First-principles data

We ran r2SCAN on Hf1 In1 Pd2 in P4/mmm (+1.6% biaxial strain in the (001) plane) and found that its V/N is 18.4 Å³ per atom.
We ran vdW-DF on Cl1 Hf1 I3 in P6₃mc and found that its V/N is 48.3 Å³ per atom.